When In(NO₃)₂(H₂O)₄⁺ (aq) (octahedral, singlet, ligand bound by 2 O; ligand, in any protonation state: nitrate) is calculated with B3LYP-D4/C-PCM with 12 explicit outer waters, the average In–O bond distance to the ligand is 2.233 angstrom, the average In–Ow bond distance is 2.184 angstrom, the number of hydrogen bonds donated to outer-sphere water molecules is 7 and the number of solute–outer water hydrogen bonds with the solute as acceptor is 6.